Calculated properties

We ran r2SCAN+rVV10 on SrIn2As2 in P63/mmc and found that its lowest phonon frequency among zone-center optical and cell-doubling modes (dispersion-corrected r2SCAN) is 21 cm⁻¹.